Calculated properties

TaNb3VN5 (space group R3m), at 4 GPa by r²SCAN -> DOS near E_F (about ±0.2 eV) 0.504 states/eV per atom